Relaxed structures from a DFT study of W on Al's site in GaAl7N8 (Cm)

They can include metastable forms and reference structures, such as a clean host or a free molecule. Learned potentials proposed many of the starting structures, and made any amorphous part.

A periodic cell (Al27Ga4N32W, charge -3), relaxed in r2SCAN with forces of up to 0.58 eV/Å left:
64
Lattice="-5.0094 -6.2314 -5.3961 5.0094 -6.2314 5.3961 -5.0098 -6.2314 5.3975" pbc="T T T"
Al -5.029 -7.824 -2.685
Al -2.56 -6.158 -1.995
N -4.375 -9.378 -1.859
Al -2.5 -9.316 -1.841
Al -2.473 -3.145 -1.844
Al -7.522 -9.404 -1.748
N -4.48 -6.282 -1.732
N -1.948 -9.248 -0.069
N -1.994 -6.212 -0.067
Al -4.91 -12.44 -0.007
Ga -4.977 -9.413 0.006
N -6.873 -9.301 -0.022
Al -5.022 -6.258 0.043
Ga -0.047 -6.221 -0.044
N -1.909 -3.13 -0.015
W -8.171 -10.983 0.896
N -4.213 -10.946 0.91
Al -2.228 -10.884 0.912
N -4.393 -7.785 0.909
Al -2.522 -7.753 0.877
N 0.61 -7.779 0.902
Al -2.516 -4.674 0.869
N 0.612 -4.679 0.899
N 0.563 -1.747 0.945
N -0.04 -10.746 0.967
N -6.884 -14.014 2.687
Al -5.002 -13.993 2.662
N -1.907 -14.043 2.715
Al -4.922 -10.909 2.655
Al -5.016 -7.839 2.657
N -1.893 -7.776 2.671
Al 0.001 -7.78 2.696
N -1.89 -4.67 2.655
Al 0.007 -4.688 2.681
N -6.746 -10.862 2.76
N -1.926 -10.895 2.824
Al -0.016 -10.906 2.825
N -4.401 -6.285 3.416
N -4.431 -15.554 3.548
N -4.355 -12.48 3.554
Al -2.478 -12.485 3.631
N -4.384 -9.341 3.596
Al -2.499 -9.305 3.628
N 0.62 -9.311 3.612
Al -2.497 -6.178 3.649
N 0.654 -6.227 3.559
Al 2.538 -6.239 3.581
Al -5.069 -15.462 5.325
Ga -4.892 -6.35 5.33
N -1.71 -6.324 5.3
N -1.911 -12.46 5.439
Al -5.024 -9.411 5.37
N -1.975 -9.302 5.438
Ga -0.033 -9.295 5.429
N 3.116 -6.284 5.358
Al -2.494 -14.061 6.295
Al -2.507 -10.886 6.299
N 0.599 -10.923 6.305
Al 2.558 -7.803 6.298
N 0.682 -7.748 6.321
Al -2.557 -7.605 6.321
N -1.899 -14.026 8.085
N -1.89 -10.898 8.093
Al 0.005 -10.91 8.087
